* non-crystalline In–Ga–Zn oxide with [In]:[Ga]:[Zn] = 5:1:6, In atom (bonded to 5 O; to 6 O without the defect; 2.54 Å from the defect) at an O vacancy holding one H (charge +1; as H on metal; the missing O was bonded to 3 In; nearest metals In at 2.1 Å, In at 2.3 Å, In at 2.5 Å, Zn at 3.4 Å and In at 3.5 Å): r2SCAN (remark: not checked against measurements; a learned potential made the glass; without the cell's charged background, about 0.2 eV higher per unit of positive charge; with the core hole its sign may differ) initial-state indium 1s core-electron binding energy minus its mean value in the film without defects 0.08 eV, In 1s BE shift (initial state only, same atom, defective minus pristine) 0.46 eV
* amorphous In-Ga-Zn oxide (In:Ga:Zn = 3:2:1), In atom (bonded to 6 O; 2.56 Å from the defect) at interstitial H (charge +1; as a hydroxyl; nearest metals Ga at 2.5 Å, In at 2.6 Å, Ga at 2.6 Å, In at 2.7 Å and In at 2.8 Å): r2SCAN (remark: not checked against measurements; a learned potential made the glass; without the cell's charged background, about 0.2 eV higher per unit of positive charge; with the core hole its sign may differ) initial-state indium 1s core-electron binding energy minus its mean value in the film without defects -0.51 eV, In 1s BE shift (initial state only, same atom, defective minus pristine) 0.17 eV
* non-crystalline In–Ga–Zn oxide with [In]:[Ga]:[Zn] = 10:1:1, In atom (bonded to 6 O; 3.96 Å from the defect) at interstitial H (charge -1; as H on metal; nearest metals In at 1.8 Å, Zn at 2.2 Å, In at 2.8 Å, In at 3.2 Å and In at 3.2 Å): r2SCAN (remark: not checked against measurements; a learned potential made the glass; usually not the lowest form at this charge; includes a lasting rearrangement of the glass; without the cell's charged background, about 0.2 eV higher per unit of positive charge; with the core hole its sign may differ) initial-state indium 1s core-electron binding energy minus its mean value in the film without defects 0.83 eV, In 1s BE shift (initial state only, same atom, defective minus pristine) 0.12 eV
* am-In₂O₃, In atom (neighbours O at 2.09, 2.11, 2.17, 2.25, 2.30 and 2.37 Å; nearest metal In at 3.21 Å), sample 5, generated by quenching, no defect introduced: r2SCAN (remark: not checked against measurements; a learned potential made the glass) initial-state indium 1s core-electron binding energy minus its mean value in the film without defects -0.11 eV
* non-crystalline In–Ga–Zn oxide with [In]:[Ga]:[Zn] = 3:1:1, In atom (with a share of the trapped electrons; neighbours O at 2.15, 2.17, 2.20, 2.21 and 2.39 Å; nearest metal In at 2.87 Å; 6.51 Å from the defect) at interstitial H (charge -1; as a hydroxyl; nearest metals Ga at 2.4 Å, Ga at 2.4 Å, In at 3.0 Å, In at 3.0 Å and Zn at 3.3 Å): r2SCAN (remark: not checked against measurements; a learned potential made the glass; metals trap two of the electrons, and in HSE06 such forms are almost never as stable as charge +1; includes a lasting rearrangement of the glass; without the cell's charged background, about 0.2 eV higher per unit of positive charge; with the core hole its sign may differ) initial-state indium 1s core-electron binding energy minus its mean value in the film without defects 0.11 eV, In 1s BE shift (initial state only, same atom, defective minus pristine) 0.55 eV
* amorphous In-Zn oxide (In:Zn = 5:1), In atom (bonded to 6 O; 3.08 Å from the defect) at interstitial H (charge +1; as a hydroxyl; nearest metals Zn at 2.4 Å, In at 2.6 Å, In at 2.7 Å, In at 3.0 Å and In at 3.1 Å): r2SCAN (remark: not checked against measurements; a learned potential made the glass; without the cell's charged background, about 0.2 eV higher per unit of positive charge; with the core hole its sign may differ) initial-state indium 1s core-electron binding energy minus its mean value in the film without defects 0.05 eV, In 1s BE shift (initial state only, same atom, defective minus pristine) 0.19 eV